Simulation summary

Calculations on ZrCl4 adsorbed on a full inhibitor layer of (dimethylamino)trimethylsilane (bound by SiMe3(NMe2) + H* → SiC3H9* + C2H7N; 2.5 per nm²) on a-HfO₂ with a surface OH coverage of 6.7 per nm² (simulation cell cross-section 1.19 nm²) with r²SCAN+rVV10 (remark: one patch of a glass that a learned potential made) yield a shortest distance from the molecule's Cl to the surface's Hf of 2.88 Å, a shortest distance from the molecule's Zr to the surface's O of 2.16 Å, a z-position of the precursor Zr relative to the top heavy atom of the undisturbed layer of -3.2 Å and a net molecular charge in the adsorbed state (Bader partitioning) of -0.12 e.